Calculated properties

At the PBE0-D3(BJ) on r2SCAN+rVV10 geometries level, the reaction Ge-S + HBr → Ge-Br + H-S of one molecule with one Ge-S bond in GeS2 in non-crystalline form (at the bond with the lowest TS energy found) (remark: barely checked against measurements; a learned potential made the glass; probably about 0.2 eV too low, to judge by coupled cluster on molecules; the molecule may have easier ways to react) shows an activation barrier (from the molecule's lowest state beside the bond) of 0.01 eV.

According to r2SCAN, wurtzite GaN co-doped with Be (4.17% of cation sites) and Zr (4.17% of cation sites) (relaxed lattice parameters and positions (zero stress), one Ga44Be2Zr2N48 SQS, no configurational averaging) (remark: not checked against measurements) has a longitudinal sound speed along c at open circuit of 7.96 km/s.

At the RPBE level, Cu on an Al site at the Al-terminated θ-CuAl2(001)/N-terminated WC-type TaN(0001) coincidence interface (antisite areal density 1/1.08 nm⁻², 3:15 coincidence-site supercell, twisted by 15°, with 0.1% and -3.7% strain on TaN) (remark: not checked against measurements; an idealized interface, with no sites tried inside the TaN) shows a segregation energy from a substitutional site in bulk CuAl2 (negative if bound) (most stable site) of -0.61 eV.

At the rev-vdW-DF2 level, Rh(Me-amd)(CO)2* → Rh(CH3NC(CH3)NCH2)(CO)2* + H* over Rh(111) at 5.7 preadsorbed NH per nm² (1.57 nm² cell, Me-amd: N,N'-dimethylacetamidinate) shows a C-H distance in the transition state (breaking bond) of 1.55 Å, a magnitude of the transition state's imaginary frequency (rigid slab) of 855 cm-1, a net Bader charge on the adsorbate in the transition state of -0.66 e and a zero-point correction to the forward barrier of -0.15 eV.

According to r2SCAN+rVV10, a shorted capacitor of tetragonal (P4mm) KNbO3 (001) between TiN(001) electrodes (17 cation planes thick, ending in KO, rock-salt TiN strained to fit the film, started as one domain, polarity named as it started, planes counted from the interface that the polarization points away from) (remark: not checked against measurements; the electrode is strained by up to 6.0%; the film split into two opposed domains, so its polarization and field are only means) has a mean cation Bader charge in cation plane 7 of 0.83 e, a mean cation Bader charge in cation plane 8 of 2.82 e, a mean cation Bader charge in cation plane 9 of 0.83 e, a mean cation Bader charge in cation plane 10 of 2.80 e, a mean cation Bader charge in cation plane 11 of 0.83 e and a mean cation Bader charge in cation plane 12 of 2.81 e.

According to DD-r2SCAN, the point defect Cr_Hf in ordered Hf0.5Zr0.5O2 in Pc, no. 7 (spin magnetic moments of 2 and 3 μB in charge states 0 and -1, respectively) (remark: such values missed their lab check) has a relaxation energy (charge 0, from the geometry of charge -1) of 1.17 eV, a Huang Rhys factor (charge 0, from the geometry of charge -1) of 26, an effective phonon energy (charge 0, along the 0/-1 configuration coordinate) of 40 meV, a relaxation energy (charge -1, from the geometry of charge 0) of 1.40 eV, a Huang Rhys factor (charge -1, from the geometry of charge 0) of 34 and an effective phonon energy (charge -1, along the 0/-1 configuration coordinate) of 37 meV.

According to rev-vdW-DF2//r2SCAN+rVV10, the etch step *NbOF + *F → NbOF2(g) (the Nb is an adatom, and takes F from the terrace) on Nb(110) with 7.3 F/nm² on the terrace (in-plane supercell area: 1.23 nm2) (remark: not checked against measurements; a higher saddle may lie on the way; a structure isn't fully relaxed; its electronic state is in doubt) has an activation barrier of 0.47 eV and a reverse barrier (from the adsorbed products) of 0.23 eV.

At the HSE06-D3(BJ)//r2SCAN+rVV10 with a CCSD(T) cluster correction level, the etch step (*O)SiF3 + H2O(g) → *OH + SiF3(OH)(g) (H2O breaking the last Si-O back bond; once the site has reacted with 2 HF) on α-quartz SiO2(10-10) with 7.6 vicinal silanols per nm² (lateral cell size: 1.31 nm²) (remark: not checked against measurements) shows an adsorption energy before reaction (negative if bound) of -0.68 eV, a reaction energy (from the separated reactants to the separated products) of 0.18 eV, a reaction energy (from the separated reactants to the adsorbed products, before desorption) of -0.59 eV and a desorption energy of the gaseous product of 0.76 eV.

At the r2SCAN level, an added Ni atom in a-Y2Si2O7 (q = +1 e, averaged over the simulation cells) (remark: a learned potential made the glass) shows a Bader charge of Ni (at the start of migration) of 0.69 e, a net spin moment (at the start of migration) of 1 μB, a distance from Ni to its nearest atom (at the start of migration) of 1.98 Å and a strain energy of the glass (at the start of migration) of 1.31 eV.

At the r2SCAN molecular dynamics level, the recoil ejection of Ir from the surface of bare Ir(111) (kick 25° from the outward normal at a random open azimuth to the Ir atom, which has 9 Ir-Ir bonds to the surface and is outermost, 0.76 nm² cell at 0 K, one trajectory after a recoil of 12.25 eV) shows a greatest force pulling the Ir back of 3.43 eV/Å, a rise of the Ir at the greatest force of 2.03 Å, an angle of its flight from the normal (as the Ir comes clear) of 75 degrees, a kinetic energy of its lateral motion (as the Ir comes clear) of 2.35 eV, a kinetic energy of the slab (as the Ir comes clear) of 0.51 eV and a largest displacement in the slab (as the Ir comes clear) of 0.16 Å.

At the HSE06-D3(BJ)//r2SCAN+rVV10 level, the ligand transfer F* + Zn(CH3)2 → CH3* + ZnF(CH3), which hands CH3 to the added Al atom (originally bonded to 5 F) on α-AlF3(01-12) decorated with a single added AlF3 unit (in-plane supercell area: 1.92 nm2) (remark: not checked against measurements) shows an adsorption energy before reaction (negative if bound) of -0.92 eV, a reaction energy (from the separated reactants to the separated products) of 0.64 eV, a reaction energy (from the separated reactants to the adsorbed products, before desorption) of -0.83 eV and a desorption energy of the gaseous product of 1.46 eV.

According to r2SCAN+rVV10, the reaction Si-C + HBr → Si-Br + H-C of one molecule with one Si-C bond in amorphous Si42C10O64 cell representing H-free SiOC with 9 at.% C (reaction at Si having 2 Si–O and 2 Si–C bonds, cleaving a representative 1.89 Å bond to C that is 4-fold coordinated by Si at 82°, 112° and 120° to the cleaved bond) (remark: not checked against measurements; the glass is a bond-switching model) has an energy of the molecule beside the bond before it reacts (relative to the free gas and the empty glass) of -0.43 eV.

At the LDA level, Ruddlesden-Popper-type Ca4Hf3O10 (film orientation: (001), biaxial strain: +2%, space group: P21/c, axes: ideal Ruddlesden-Popper cell with a ≤ b) (remark: the same calculation in r2SCAN+rVV10 missed its lab check; the Ruddlesden-Popper cell can't hold tilts that may lower it; r2SCAN+rVV10 missed a lab check of how strain shifts anatase's soft mode) shows a soft-mode frequency along a of 157 cm-1, a soft-mode frequency along b of 157 cm-1, a soft-mode frequency along c of 122 cm-1, a soft-mode share of the ionic permittivity along a of 0.15, a soft-mode share of the ionic permittivity along b of 0.15 and a soft-mode share of the ionic permittivity along c of 0.14.

At the HSE06 on r2SCAN geometries level, a Zn atom (bonded to 4 O; 3.75 Å from the defect) at an O vacancy (charge 0; the missing O was bonded to 1 In, 1 Ga and 1 Zn; nearest metals Zn at 1.6 Å, Ga at 1.6 Å, In at 2.2 Å, Ga at 3.2 Å and Ga at 3.7 Å) in amorphous indium gallium zinc oxide with an atomic ratio of In:Ga:Zn = 3:2:1 (remark: such values missed their lab check; a learned potential made the glass) shows a quadrupole coupling C_Q of ⁶⁷Zn of -18.7 MHz.

At the r2SCAN level, Mg/Mo co-substituted Pca2₁ ZrO2 (Mg on 6.25% of cation sites, Mo on 6.25% of cation sites) (zero external stress, single Zr28Mg2Mo2O64 SQS cell, concerted ferroelectric switching by O migration across the cation layers via Pbcm) (remark: the same calculation in r2SCAN+rVV10 missed its lab check; real films switch at far lower fields) shows an intrinsic coercive field from the path's steepest slope (forward) of 13.6 MV/cm and an intrinsic coercive field from the path's steepest slope (backward) of 12.5 MV/cm.

At the rev-vdW-DF2 level, CH3CHI adsorbed on Ru(0001) precovered with 1.9 (EtCp) per nm² (1.59 nm² cell) (remark: this method missed its lab check on clean surfaces) shows a formation energy (against CH4(g), HI(g) and H2(g)) of 2.08 eV.

According to r2SCAN+rVV10, a single Hf adatom at a close-packed step on vicinal W(110) (remark: this method missed its lab check on barriers; the program warned about an electronic state; the slab's magnetism may be an artefact) has a hopping barrier on the upper terrace of 0.540 eV, a barrier for descending the step by a hop, from its upper edge of 1.829 eV and a barrier for descending the step by exchange, from its upper edge of 1.738 eV.

According to r2SCAN on HSE06 geometries, Au on Si's site next to interstitial Cr in diamond cubic Si in Fd-3m (charge +1, spin 1, about C3v symmetry, nucleus: Cr with 9 Si at 2.49 to 2.77 Å and 1 Au at 2.59 Å, part of the defect and with the most spin) (remark: not checked against measurements; may be spin-contaminated) has a quadrupole coupling eQVzz/h of ⁵³Cr of 2.10 MHz.

At the r2SCAN level, threefold-coordinated Si atom bonded to two Si and one O, close to the Al2O3/Si(001) interface (0.6 Å into the Si from interface 2, the lower (001) face of Si against Al2O3, total charge 0, reaction: Si• + HF → Si-F + H) (remark: one path at one site in one model; the released atom ends up bonded, not free; an end point may not be fully relaxed; more than one step, with one saddle converged; not checked against measurements) shows a reverse barrier of 1.87 eV.

According to r2SCAN on a learned potential's geometries, an extra O atom in amorphous Hf41Si11N48 (mean over cells) (remark: an unconverged hop may be higher; a learned potential made the glass) has a mean hop length along the easiest endless path of 1.6 Å.

At the r2SCAN on HSE06 geometries level, the Hf_Y–N_O pair in C-type Y2O3 (charge -1, spin 1/2, on the Y site with 6 O at a mean 2.28 Å, about C1 symmetry, nucleus: N with 1 Hf at 2.03 Å and 3 Y at 2.31 to 2.34 Å, part of the defect, 5.4 Å from the atom with the most spin) (remark: the sign means little, as η is near 1) shows a quadrupole coupling eQVzz/h of ¹⁴N of -0.94 MHz.

At the r2SCAN level, an O atom (bonded to 3 Ga at 1.80 to 1.96 Å) in am-Ga2O3 (defect-free, melt-quenched sample 8) (remark: such values missed their lab check; a learned potential made the glass) shows a quadrupole coupling C_Q of ¹⁷O of 5.22 MHz and a field-gradient asymmetry η of 0.54.

At the binary-encounter-Bethe (BEB) theory on G0W0 levels//ωB97X-D3(BJ) level, gaseous SiMe2(NHSiMe3) (name: dimethyl(trimethylsilylamido)silicon) (remark: not checked against measurements) shows a total electron-impact ionization cross section at 8 eV of 0.200 Å², a total electron-impact ionization cross section at 10 eV of 0.604 Å², a total electron-impact ionization cross section at 12 eV of 1.50 Å², a total electron-impact ionization cross section at 15 eV of 4.15 Å², a total electron-impact ionization cross section at 20 eV of 10.4 Å² and a total electron-impact ionization cross section at 30 eV of 18.8 Å².

At the r2SCAN+rVV10 level, the etch step *Al + *OH + HCl(g) + H2O(g) → *Al-Cl + H2O(g) + H2O(g) (HCl turning OH into H2O, with H2O as the proton's relay) on hydroxylated (1-102) surface of α-Al2O3, with terminal and bridging OH at 4.1 and 4.1 nm⁻² respectively (lateral cell size: 1.22 nm²) (remark: not checked against measurements; a better way to the gas may need less; no saddle was found; the barrier from the intact adsorbed state is unknown; the path is probably at a poor site) shows an overall barrier (largest rise from any state to a later one, desorption included) of 2.32 eV.

According to r2SCAN, an O atom (bonded to 3 In and 1 Ga; 3.29 Å from the defect) at an O vacancy holding one H (charge +1; as H on metal; the missing O was bonded to 2 In, 1 Ga and 1 Zn; nearest metals Ga at 1.9 Å, In at 2.3 Å, Zn at 2.5 Å, In at 2.7 Å and In at 3.9 Å) in amorphous indium gallium zinc oxide with an atomic ratio of In:Ga:Zn = 4:1:1 (remark: such values missed their lab check; a learned potential made the glass) has a quadrupole coupling C_Q of ¹⁷O of 2.84 MHz and a field-gradient asymmetry η of 0.07.

At the ωB97M-V//ωB97X-D3(BJ) level, gaseous CrO(NH2NH)(OH)Cl2 (remark: spin-contaminated; hybrids probably favor this open-shell state too much) shows a ground-state spin multiplicity of 1.

At the PW6B95-D3(BJ) on a saddle from the learned potential OrbMol-v2 level, the gas-phase reaction Pt(CH3)F(CO)2 + HF → PtF2(CO)2 + CH4 (remark: not checked against measurements; DFT didn't confirm this saddle) shows a transition-state electronic energy relative to the separated reactants (singlet path) of 179.1 kJ/mol.

At the r2SCAN+rVV10 level, a supported Mg_2 cluster on bare m-HfO2(-111) (putative global minimum, unreacted with the surface) (remark: this method missed its lab check) shows an energy per atom relative to the bulk metal of 0.75 eV and a binding energy per atom against free atoms (positive if bound) of 1.06 eV.

According to r2SCAN, a Ga atom (bonded to 4 O; to 5 O without the defect; 2.24 Å from the defect) at an O vacancy (charge +2; the missing O was bonded to 1 Ga and 3 Zn; nearest metals Zn at 2.2 Å, Ga at 2.2 Å, Zn at 2.2 Å, Zn at 2.6 Å and Ga at 3.2 Å) in amorphous In-Ga-Zn oxide (In:Ga:Zn = 2:1:3) (remark: not checked against measurements; a learned potential made the glass; includes a lasting rearrangement of the glass; without the cell's charged background, about 0.2 eV higher per unit of positive charge; with the core hole its sign may differ) has an initial-state Ga 1s binding-energy shift (relative to its element's mean in the defect-free film) of 0.28 eV and an initial-state Ga 1s binding-energy shift (relative to the same atom without the defect) of 0.16 eV.

According to LC-ωPBE-D3(BJ)/SMD//B3LYP-D4, the aqueous cleavage of the Sn-O bond of Sn(CH3)(OH)2-OSn(OH)2CH3 (a cluster model of a tin-oxo resist) by HF2⁻ with NH4⁺ (via initial addition of the incoming ligand to the metal, 1 M etchant as a preformed complex, 3 added explicit waters) (remark: this method missed its lab check; includes the metal's uptake of water; the metal may hold too few waters; forms with a further bridge, which can be much lower, were left out) has a Gibbs energy of the reactant complex relative to the separated reactants (25 °C) of -21.2 kJ/mol, a Gibbs energy of the first transition state relative to the separated reactants (Sn-F forms, 25 °C) of -0.5 kJ/mol, a Gibbs energy of the second transition state relative to the separated reactants (Sn-F forms, 25 °C) of -16.7 kJ/mol, a Gibbs energy of the second intermediate relative to the separated reactants (with the bond whole and a new group other than water on the metal, 25 °C) of -56.2 kJ/mol and a Gibbs energy of the third transition state relative to the separated reactants (2 H transfers, 25 °C) of -32.0 kJ/mol.

According to r2SCAN+rVV10 on r2SCAN geometries, an added Mo atom in a-TeO2 (q = +6 e, Fermi level in mid-gap, arithmetic mean over the global-minimum sites of the cells) (remark: not checked against measurements; a learned potential made the glass) has a solution energy (against bulk Mo) of -0.46 eV and a solution energy (against a free Mo atom) of -6.44 eV.

According to HSE06, interstitial O in amorphous In-Ga-Zn oxide (In:Ga:Zn = 2:3:1) (at a site where it rests at charge 0 as a peroxide ion, with O bonded to Ga at 1.97 Å, In at 2.33 Å, In at 2.57 Å, and O bonded to In at 2.28 Å, In at 2.43 Å) (remark: a learned potential made the glass; not checked against measurements, and a related check on crystals missed; the RPA puts such levels lower in energy; one site in one model) has a transition level below conduction band (0/-2) of 1.19 eV.